* hydroxylated anatase TiO2(001) slab with 4.7 terminally bound OH per nm² of surface, N atom (bonded to H and 2 C, and to Ti of the surface) of intact adsorbed HNMe2, areal coverage of 0.78 per square nanometer: r2SCAN on r2SCAN+rVV10 geometries (remark: the real surface's full reconstruction is left out; at best metastable, as a reacted form is lower) initial-state Bader charge of N (no core hole) -1.16 e, Bader charge of N with the core hole (hole charge included) -1.21 e, adsorbate's uptake of Bader electrons in response to core ionisation (overstates the charge transfer) 0.20
* AlN(10-10), with one NH2 on each top Al and one H on each top N, N atom (in H7N3Ta; bonded to 3 H and Ta) of the adsorbed product of the step N-H* + N-Ta(NH2)4* → (N)2Ta(NH2)3* + NH3 (earlier: TaCl5 binds at N-H and loses Cl as HCl, then NH3 replaces the grafted group's Cl with NH2, releasing HCl (four times)), coverage 1.08 per nm²: r2SCAN on r2SCAN+rVV10 geometries (remark: one NH2 had gained or lost an atom beforehand, which the equation doesn't show; the product may have lower forms) initial-state Bader charge of N (no core hole) -1.25 e, Bader charge of N with the core hole (hole charge included) -1.26 e, adsorbate's uptake of Bader electrons in response to core ionisation (overstates the charge transfer) 0.22
* beta-silicon nitride [P6_3/m, #176], P–Ti complex (P_{Si}–Ti_{Si}), charge state +1: r2SCAN net Bader charge of one nitrogen atom located 3.3 Å from the center of the defect, for the higher-valued of 2 kinds of site there -2.04 e, average partial charge from Bader analysis of 2 silicon atoms 3.3 Å away from the defect center 3.08 e, atoms-in-molecules (AIM) charge of one silicon atom 3.4 Å from the defect's center 3.09 e, atoms-in-molecules (AIM) charge of one nitrogen atom 3.5 Å from the defect's center -2.31 e, atoms-in-molecules (AIM) charge of one silicon atom 4.0 Å from the defect's center 3.08 e, atoms-in-molecules (AIM) charge of one silicon atom 4.4 Å from the defect's center 3.09 e
* hydroxylated monoclinic HfO2(-111), with 2.3 terminal OH, 2.3 bridging OH and 2.3 H2O per nm², N atom (in C8H25N4Sn; bonded to 2 C and Sn, and to Hf of the surface) of reacted Sn(NMe2)4 (turned into C8H25N4Sn (with H from the slab, on Hf and O)), coverage 0.76 per nm²: r2SCAN on r2SCAN+rVV10 geometries (remark: other products may be lower) initial-state Bader charge of N (no core hole) -1.22 e, Bader charge of N with the core hole (hole charge included) -1.18 e, adsorbate's uptake of Bader electrons in response to core ionisation (overstates the charge transfer) 0.20
* α-cristobalite SiO2(101) with 4.9 single silanols per nm², N atom (in C7H14HfN3; bonded to 2 C and Hf; accepting an H bond from O) of the adsorbed product of the step O-Hf(C5H5)(NMe2)2* + N2H4 → O-Hf(C5H5)(NMe2)(NHNH2)* + HNMe2 (earlier: HfCp(NMe2)3 binds at O-H and loses NMe2 as HNMe2), coverage 0.61 per nm²: r2SCAN on r2SCAN+rVV10 geometries (remark: the product may have lower forms) initial-state Bader charge of N (no core hole) -1.29 e, Bader charge of N with the core hole (hole charge included) -1.21 e, adsorbate's uptake of Bader electrons in response to core ionisation (overstates the charge transfer) 0.13
* BN [F-43m], C on N's site next to S on N's site, charge 0: r2SCAN average partial charge from Bader analysis of 6 nitrogen atoms 3.4 Å away from the defect center -2.19 e, atoms-in-molecules (AIM) charge of one nitrogen atom 3.8 Å from the defect's center -2.20 e, atoms-in-molecules (AIM) charge of one nitrogen atom 3.9 Å from the defect's center -2.19 e
* wurtzite GaN [P63mc], In on Ga's site next to Sn on Ga's site, charge +1: r2SCAN atoms-in-molecules (AIM) charge of one nitrogen atom 1.3 Å from the defect's center -1.59 e, atoms-in-molecules (AIM) charge of one nitrogen atom 2.2 Å from the defect's center -1.60 e, average partial charge from Bader analysis of 2 nitrogen atoms 2.6 Å away from the defect center -1.60 e, average partial charge from Bader analysis of 2 nitrogen atoms 3.2 Å away from the defect center -1.60 e, atoms-in-molecules (AIM) charge of one nitrogen atom 3.6 Å from the defect's center -1.60 e, average partial charge from Bader analysis of 2 gallium atoms 3.6 Å away from the defect center 1.62 e
* bare (100)-oriented germanium surface with asymmetric dimers in a primitive (2×2) pattern, N atom (bonded to 2 C and Zr; one of 2 alike) of intact adsorbed Zr(NMe2)4, areal coverage of 0.78 per square nanometer: r2SCAN on r2SCAN+rVV10 geometries initial-state Bader charge of N (no core hole) -1.27 e, Bader charge of N with the core hole (hole charge included) -1.20 e, adsorbate's uptake of Bader electrons in response to core ionisation (overstates the charge transfer) 0.34